Simulation summary

With G0W0@ωB97X-D3(BJ)//ωB97X-D3(BJ), we obtain for gaseous IrS3 (name: iridium trisulfide) (remark: not checked against measurements; spin-contaminated) a binding energy of occupied level 13 (counted from the highest, with levels of like energy grouped) of 21.4 eV, a binding energy of occupied level 14 (counted from the highest, with levels of like energy grouped) of 21.8 eV and a binding energy of occupied level 15 (counted from the highest, with levels of like energy grouped) of 22.6 eV.

With r2SCAN, we obtain for a complex of H at an interstitial site and an O-site vacancy (H_i–V_O) in hafnon (HfSiO4) (in the q = -1 charge state) (remark: the vacancy's electrons may be shared out unevenly) a Bader charge of O (mean over 2 atoms 2.8 Å from the defect's centre) of -1.47 e, a Bader charge of O (one atom 3.0 Å from the defect's centre) of -1.49 e, a Bader charge of O (one atom 3.1 Å from the defect's centre) of -1.49 e, a Bader charge of Si (one atom 3.1 Å from the defect's centre) of 3.19 e, a Bader charge of O (one atom 3.2 Å from the defect's centre) of -1.49 e and a Bader charge of O (mean over 2 atoms 3.3 Å from the defect's centre) of -1.48 e.

Calculations on monoclinic Hf0.5Zr0.5O2 (P21/c) alloyed with Ba and Ta at 3.12% and 6.25% of the metal sites, respectively (relaxed lattice parameters and positions (zero stress), one Zr15Hf14Ta2BaO64 SQS, no configurational averaging) with HSE06 on r2SCAN+rVV10 geometries (remark: not checked against measurements) yield a highest filled level relative to the polar Pca21 phase's (aligned at the anions) of 0.05 eV and a lowest empty level relative to the polar Pca21 phase's (aligned at the anions) of 0.00 eV.

With optB88-vdW//rev-vdW-DF2, we obtain for the reaction SiI3CH3* → CH3* + SiI3* on Sc/Si-terminated ScSi(010) (axes c < a < b) (remark: the same calculation in rev-vdW-DF2 missed its lab check; it probably has a faster way to split; only an estimate, as no saddle converged; a reactant or product has no intact minimum) an energy of the transition state relative to the gas-phase reactant of -1.23 eV.

Calculations on the Nb(110) slab with a single H-for-Nb substitution at 2.2 Å depth (H in a side position in the vacancy, including vacancy formation) with BEEF-vdW on rescaled rev-vdW-DF2 geometries (remark: the same calculation in rev-vdW-DF2 missed its lab check on pure metals; metastable, as a structure with a displaced host atom lies over 1 eV lower) yield a substitution energy (H taken from gaseous ½ H2, Nb returned to solid Nb) of 2.40 eV and a segregation energy (from the like site 4.6 Å deep, negative if this site is favored) of 0.16 eV.

With PBEsol, we obtain for the band of the O-Zn stretch of Zn bonded to two O (mixed with the In-O stretch of O bonded to Ga, In and Zn; one mode per cell) at the reacting site after the step O-H* + O-ZnEt* → (O)2Zn* + C2H6 (earlier: ZnEt2 binds at O-H and loses Et as C2H6) on a-InGaZnO4 terminated by OH at an areal density of 6.9 nm⁻² (simulation cell of 1.2 nm²) (remark: not checked against measurements; one small patch, and a learned potential made the glass; the product may have lower forms; rough, from few k-points) an infrared intensity (per cell, summed over both in-plane directions) of 250 km/mol.

With PBEsol, we obtain for a 4-atom Al cluster on bare RuAl(110) (lowest form found, unreacted with the surface) (remark: the same calculation in r2SCAN+rVV10 missed its lab check; a larger cell may hold a lower, longer shape) a binding energy per atom against isolated adatoms (positive if bound) of -0.06 eV, an energy to detach one atom as an isolated adatom of -0.28 eV, an energy per atom relative to the bulk metal of -0.71 eV, a binding energy per atom against free atoms (positive if bound) of 4.52 eV and an energy to split into adsorbed clusters of 2 and 2 atoms of -0.29 eV.

Calculations on the reaction of SiHCl2OCH3 with CH3OH to form SiHCl(OCH3)2 and HCl in the gas phase with PW6B95-D3(BJ)//ωB97X-D3(BJ) yield a reaction enthalpy at 298 K of -15.2 kJ/mol.

Calculations on an O atom (bonded to 2 Ga and 1 Zn; 1.61 Å from the defect) at interstitial H (charge +1; as a hydroxyl; nearest metals Zn at 2.4 Å, Zn at 2.4 Å, In at 2.5 Å, In at 2.6 Å and Ga at 2.7 Å) in In-Ga-Zn oxide (amorphous, 2:1:2 metal atomic ratio) with LAK on r2SCAN geometries (remark: such values missed their lab check; a learned potential made the glass) yield a quadrupole coupling C_Q of ¹⁷O of 4.72 MHz.

Calculations on the first intermediate in the aqueous cleavage of the Si-N bond of Si(NH2)2(OH)-NH2 (a cluster model of silicon nitride) by HF with HCl (3 further explicit waters, etchant at 1 mol/L, its parts already together, associative path; at this point: adduct) with B3LYP-D4/C-PCM yield a Si-N distance (bond to the leaving group) of 1.959 Å.

With LDA, we obtain for an antiparallel bilayer of H-WTe2 on GaS in AbbA BaB stacking (sites labeled bottom to top, uppercase for anions and lowercase for cations, strained to the same lattice parameter) (remark: not checked against measurements) an interlayer spacing between the facing atomic planes of 3.195 Å, an electrostatic potential step (vacuum above minus below) of 25.6 mV, an interlayer shear mode of rigid layers of 17.1 cm-1 and an interlayer breathing mode of rigid layers of 28.2 cm-1.

With ωB97M-V/SMD//B3LYP-D4, we obtain for the aqueous cleavage of the Si-Br bond of Si(SiH3)3-Br (a cluster model of silicon after a halogen's etch) by F⁻ (no further explicit waters, etchant at 1 mol/L, direct path with no adduct) (remark: this method missed its lab check; the change with temperature is unreliable; rough, as its top isn't a saddle; with so few waters the barrier may be far off) a Gibbs energy barrier at 80 °C (largest rise from the reactants or any minimum reached first) of 23.8 kJ/mol and a log10 of the Eyring rate per bond in s⁻¹ (80 °C, 1 mol/L of etchant) of 9.3.

Calculations on an O atom (of a hydroxyl; neighbours In at 2.26 Å (which has 6 O), In at 2.28 Å (7 O), In at 2.39 Å (6 O), In at 2.54 Å (6 O); H at 0.981 Å; 0.98 Å from the defect) at interstitial H (charge +1; as a hydroxyl; nearest metals In at 2.6 Å, In at 2.7 Å, In at 2.7 Å, Ga at 2.8 Å and In at 3.0 Å) in In-Ga-Zn oxide (amorphous, 3:2:1 metal atomic ratio) (convolved with a 1 eV broadening function, energies calibrated on the observed peak of ZnO) with LAK with a full core hole on r2SCAN geometries (remark: such values missed their lab check; a learned potential made the glass) yield an onset of the O K-edge absorption (where the cross-section reaches 0.25 Mb) of 533.54 eV, a centroid of the O K-edge absorption (over 528 to 548 eV) of 539.15 eV, a peak energy of the O K-edge absorption (1st of 2 peaks) of 535.7 eV and a peak energy of the O K-edge absorption (2nd of 2 peaks) of 539.5 eV.

Calculations on a complex of Al-site Zr and O-site F (Zr_Al–F_O) in α-Al2O3 [R-3c, no. 167] (lowest formation energy configuration for each q) with HSE06 (remark: the supercell may bias an open shell's anisotropy; not checked against measurements) yield a slope of the formation energy with tensile biaxial strain in the (001) plane (charge +1, Fermi level at the valence band top) of -256 meV/%, a slope of the formation energy with tensile strain under uniaxial stress along [100] (charge +1, Fermi level at the valence band top, minimum over orientations) of -118 meV/% and a slope of the formation energy with tensile strain under uniaxial stress along [100] (charge +1, Fermi level at the valence band top, maximum over orientations) of -60 meV/%.

With r2SCAN+rVV10 on r2SCAN geometries, we obtain for brittle cleavage along a (100) sheet of B solutes occupying N lattice sites in cubic TiN [Fm-3m, no. 225] (1 B per 4 primitive 2D cells (2.79 nm⁻²), neutral cell, cleavage plane between layers 2.12 Å apart, both faces expose Ti and N) (remark: not checked against measurements) a change in the relaxed work of separation per B atom (its segregation energy from the crystal to the new surface, negative if it embrittles) of -0.06 eV, a relative change in the relaxed work of separation (from the pure crystal's) of -0.8 % and a relaxed work of separation (both faces together) of 3.55 J/m².

Calculations on Zn2SnO4 (P4122) doped with 1.5×10^21 cm^-3 Ga on Zn sites (6.25% substitution) (periodic array of neutral dopants, site beside 6 O, at the undoped r2SCAN lattice, site symmetry 2) with r2SCAN (remark: not checked against measurements; another form is close in energy, and other methods may prefer it) yield a change from spin-orbit coupling in the Fermi level's depth in the band (undoped host with as many electrons in rigid bands) of 0.000 eV.

With PBEsol ΔSCF on r2SCAN+rVV10 geometries, we obtain for a Mo atom (in Cl2MoO; bonded to O and 2 Cl, and to 2 Ir of the surface) of the adsorbed product of the step MoO2Cl2 → MoOCl2* + O* on bare Ir(111) slab (θ = 0.98 nm⁻²) (remark: not checked against measurements; the product may have lower forms; less sure for a transition metal in a compound) a core-level Mo 3d5/2 binding-energy shift (relative to Mo bonded to 2 O and 2 Cl in gaseous MoO2Cl2, after adding the adsorbate-free surface's work function) of -4.31 eV.

Calculations on F on O's site next to a vacancy of O in α-quartz SiO2 [P3221] (net spin 1 μB at charge 0 and 0 μB at charge -1, in a metastable form at charge -1) with DD-r2SCAN (remark: such values missed their lab check) yield a relaxation energy (charge 0, from the geometry of charge -1) of 1.46 eV, a Huang Rhys factor (charge 0, from the geometry of charge -1) of 34, an effective phonon energy (charge 0, along the 0/-1 configuration coordinate) of 36 meV, a relaxation energy (charge -1, from the geometry of charge 0) of 1.47 eV, a Huang Rhys factor (charge -1, from the geometry of charge 0) of 32 and an effective phonon energy (charge -1, along the 0/-1 configuration coordinate) of 38 meV.

Calculations on a Ga atom (with a share of the trapped electrons; neighbours O at 1.91, 1.92 and 1.95 Å; nearest metal In at 2.66 Å; 1.57 Å from the defect) at an O vacancy holding one H (charge -1; as H on metal; the missing O was bonded to 1 In and 2 Ga; nearest metals Ga at 1.6 Å, In at 1.7 Å, Ga at 2.2 Å, Ga at 3.3 Å and In at 3.4 Å) in amorphous In-Ga oxide (In:Ga = 1:5) with LAK on r2SCAN geometries (remark: such values missed their lab check; a learned potential made the glass; metals trap two of the electrons, and in HSE06 such forms are almost never as stable as charge +1; includes a lasting rearrangement of the glass; the sign means little, as η is near 1) yield a quadrupole coupling C_Q of ⁷¹Ga of -24.5 MHz and a field-gradient asymmetry η of 0.92.

Calculations on P-site F (F_P) in cubic Ga3AlP4 [P-43m, no. 215] (ordered compound, μi set to the pure elements) with HSE06 (remark: not checked against measurements) yield a formation energy with Fermi level in mid gap of -0.88 eV, a most stable charge with Fermi level in mid gap of 0.00 e, a formation energy with Fermi level at valence band top (charge +2) of -2.88 eV, a formation energy with Fermi level at valence band top (charge 0) of -0.88 eV and a formation energy with Fermi level at valence band top (charge -2) of 3.38 eV.

Calculations on cleavage of SiH2Cl2* into SiH2Cl* + Cl* on a CoSi2(111) slab terminated by Si and pre-covered by 0.7 iPr-dad per nm² (1.49 nm² cell, iPr-dad: 1,4-diisopropyl-1,4-diazabutadiene) with r2SCAN+rVV10//rev-vdW-DF2 (remark: not checked against measurements) yield a reaction energy (each species adsorbed separately) of -1.06 eV.

Calculations on the reaction O-H* + (O)2Zr(NEtMe)2* → (O)3Zr(NEtMe)* + HNEtMe (later ligand exchange; following O-H* + Zr(NEtMe)4 → O-Zr(NEtMe)3* + HNEtMe and then O-H* + O-Zr(NEtMe)3* → (O)2Zr(NEtMe)2* + HNEtMe; the grafted Zr is bonded to four O of the surface) on hydroxylated monoclinic ZrO2 (-111) with a bridging OH density of 4.5 nm⁻² (simulation cell of area 1.33 nm²) with rev-vdW-DF2//r2SCAN+rVV10 (remark: r2SCAN+rVV10 missed its lab check on barriers; may be largely strain) yield an activation barrier (from an intermediate) of 0.63 eV and a reverse barrier (from the adsorbed products) of 0.47 eV.

With r2SCAN on r2SCAN+rVV10 geometries, we obtain for a Ga atom (in C2H6Ga; bonded to 2 C, and to 2 F of the surface) of reacted GaMe3 (split into C2H6Ga (on Al and F) and CH3 (on Al)) on partially F-terminated AlN(0001) (three F to every four top Al atoms) (θ = 1.00 nm⁻²) (remark: the slab has an unscreened polarization field; other products may be lower) a Bader charge of Ga (ground state) of 1.50 e, a Bader charge of Ga (with the core hole, counting its charge) of 1.83 e and an adsorbate's gain of Bader electrons with the core hole (which overstates the charge transfer) of 0.19.

Calculations on N_O with added F near the a-SiO2/a-InGaZnO4 interface (d_int = 3.0 Å (in a-InGaZnO4, from interface #1)) with TASK (remark: one site in one model; a metastable level in HSE06; includes a wider rearrangement of the stack; an unsure charge correction; its depth differs with its charge; the same calculation in HSE06 missed its lab check) yield a transition level above valence band of amorphous InGaZnO4 (+3/+2) of 1.02 eV.

Calculations on a complex of a Zr-site vacancy and C at an interstitial site (V_Zr–C_i) in cubic Zr3Al [Pm-3m, no. 221] with RPBE + defect scattering theory (remark: not checked against measurements; probably only metastable against splitting into two defects) yield a residual resistivity in the dilute limit of 51.4 μΩ cm per at.%.

With LAK on r2SCAN geometries, we obtain for an O atom (bonded to 2 In, 1 Ga and 1 Zn; 2.95 Å from the defect) at an O vacancy holding one H (charge +1; as H on metal; the missing O was bonded to 1 In, 1 Ga and 1 Zn; nearest metals Zn at 2.0 Å, Ga at 2.0 Å, In at 2.9 Å, Ga at 3.1 Å and Ga at 3.2 Å) in In-Ga-Zn oxide (amorphous, 1:2:1 metal atomic ratio) (remark: such values missed their lab check; a learned potential made the glass) a quadrupole coupling C_Q of ¹⁷O of 4.37 MHz.

With r2SCAN+rVV10, we obtain for an M-phase (P21/c) ZrO2 (-111) film with 6 layers of metal ions and vacuum on both sides (Ca-doped at the slab center, 1 Ca on Zr sites and 1 oxygen vacancy per 44 Å², unpassivated) (remark: not checked against measurements; the k-mesh can miss a band edge) an ionisation energy (face with the higher vacuum level) of 6.86 eV, an ionisation energy (face with the lower vacuum level) of 6.77 eV, an electron affinity (face with the higher vacuum level) of 3.35 eV, an electron affinity (face with the lower vacuum level) of 3.26 eV and a computed band gap (counting any surface states) of 3.51 eV.

Calculations on the recoil ejection of HfF from the surface of reconstructed bare m-HfO2 (001), with O swapped for 2 F at 8.5 nm⁻² (6.349 eV kick of the HfF group as a whole away from the surface along its normal, attached through 1 Hf-O and 5 Hf-F bonds, Hf 1.57 Å below the topmost atom, 1.06 nm² cell at 0 K, one trajectory, fragment = kicked atoms with any co-departing ligands, minus dropped ones) with r2SCAN molecular dynamics (remark: may be off, as the trajectory didn't conserve energy well) yield a rise of the departing fragment (at 23.04 fs) of 0.55 Å, a rise of the departing fragment (at 47.04 fs) of 1.04 Å, a rise of the departing fragment (at 77.04 fs) of 1.52 Å, a rise of the departing fragment (at 116.04 fs) of 2.01 Å, a rise of the departing fragment (at 167.04 fs) of 2.53 Å and a rise of the departing fragment (at 229.57 fs) of 3.01 Å.

Calculations on an In atom (bonded to 5 O; 2.97 Å from the defect) at interstitial H (charge +1; as a hydroxyl; nearest metals Ga at 2.5 Å, Zn at 2.6 Å, In at 3.0 Å, Zn at 3.0 Å and Zn at 3.1 Å) in amorphous In-Ga-Zn oxide (In:Ga:Zn = 1:3:6) with r2SCAN (remark: not checked against measurements; a learned potential made the glass; without the cell's charged background, about 0.2 eV higher per unit of positive charge; with the core hole its sign may differ) yield an initial-state In 1s binding-energy shift (relative to its element's mean in the defect-free film) of 0.17 eV and an initial-state In 1s binding-energy shift (relative to the same atom without the defect) of 0.35 eV.

Calculations on the band of the twist of NH2 bonded to Hf and Si (mixed with the wag of NH2 bonded to Hf and Si; one mode per cell) at the reacting site after the step N-H* + HfI4 → N-HfI3* + HI on β-Si3N4(0001) with NH2 and NH coverages of 6.0 and 6.0 nm⁻² (simulation cell of 1.5 nm²) with PBEsol (remark: such values missed their lab check in r2SCAN+rVV10; the product may have lower forms) yield a harmonic wavenumber of 940 cm-1.

With rev-vdW-DF2, we obtain for the transition state for diffusion of F into the Al/Co-terminated CoAl(110) surface (the most weakly bound atom of an adsorbed layer of 10.3 F atoms/nm² (7 per cell), with the others left on the surface, between its most stable site on the surface and that 2.15 to 4.3 Å deep) (remark: the saddle leads to a state with another adatom moved) a largest displacement of a host atom (in the cell, from all its F atoms together) of 0.52 Å and a strain energy of the host lattice (in the cell, from all its F atoms together) of 2.63 eV.

With r2SCAN, we obtain for a Zn atom (bonded to 4 O; 3.43 Å from the defect) at interstitial H (charge -1; as H on metal; nearest metals Zn at 1.6 Å, Zn at 1.7 Å, Zn at 2.0 Å, Zn at 2.7 Å and Zn at 3.4 Å) in Ga-Zn-O in the amorphous phase (Ga:Zn at. ratio 1:2) (remark: such values missed their lab check; a learned potential made the glass; usually not the lowest form at this charge) a quadrupole coupling C_Q of ⁶⁷Zn of 20.7 MHz and a field-gradient asymmetry η of 0.63.